Compound	Symmetry	System	Theory	Computed energy gap [eV]
Y$_4$SnN$_2$S	No. 187	-	AM05	0.00
ZrWIr6	P-6m2	on the lattice of TaWIr6	HISS+SOC	0.00
YAlOSe2	P4/nmm	-	HSE	2.17
RuNO$_2$F$_6$	No. 65	at 6 GPa	M06-2X	7.51